DFT results

Calculations on the reaction CH3C(C)CH3* + O* → CH3C(C)CH2* + OH* on Mo(110) with rev-vdW-DF2 yield a C-H distance in the transition state (breaking bond) of 1.53 Å, a H-O distance in the transition state (forming bond) of 1.15 Å, a magnitude of the transition state's imaginary frequency (rigid slab) of 1053 cm-1, a net Bader charge on the adsorbate in the transition state of -1.66 e and a zero-point correction to the forward barrier of -0.12 eV.
With rev-vdW-DF2, we obtain for the surface step N(CH3)2* + O* → CH3NCH2* + OH* on the (0001) face of ruthenium a C-H distance in the transition state (breaking bond) of 1.44 Å, a H-O distance in the transition state (forming bond) of 1.24 Å, a magnitude of the transition state's imaginary frequency (rigid slab) of 1322 cm-1, a net Bader charge on the adsorbate in the transition state of -1.06 e and a zero-point correction to the forward barrier of -0.13 eV.
Calculations on cyclo[CCCHCHCHCH]* + O* → cyclo[CCCCHCHCH]* + OH* on Rh(211) with rev-vdW-DF2 yield a C-H distance in the transition state (breaking bond) of 1.37 Å, a H-O distance in the transition state (forming bond) of 1.26 Å, a magnitude of the transition state's imaginary frequency (rigid slab) of 1417 cm-1, a net Bader charge on the adsorbate in the transition state of -1.01 e and a zero-point correction to the forward barrier of -0.16 eV.
Calculations on the reaction Ir(EtCp)(cod)* → Ir(cyclo[C(CHCH3)CHCHCHCH])(cod)* + H* on Ir(111) precovered with 3.7 NH per nm² (1.61 nm² cell, cod: 1,5-cyclooctadiene) with rev-vdW-DF2 (remark: the search may have missed a lower arrangement of the layer) yield a C-H distance in the transition state (breaking bond) of 1.46 Å, a magnitude of the transition state's imaginary frequency (rigid slab) of 845 cm-1, a net Bader charge on the adsorbate in the transition state of 0.14 e and a zero-point correction to the forward barrier of -0.20 eV.